## Ga2Ge2InLu3Ni (Amm2)
r2SCAN results
mean distance from In to its 12 nearest neighbours: 2.995 Å